SnCuInAg [Pm, no. 6], -1.2% biaxial strain parallel to (001) by DFT (LDA) -> DOS near E$_F$ (about ±0.2 eV) 0.335 states/eV per atom, E(ε) − E(0) 1.475 meV atom⁻¹, average in-plane normal stress (+ tensile, − compressive) -0.987 GPa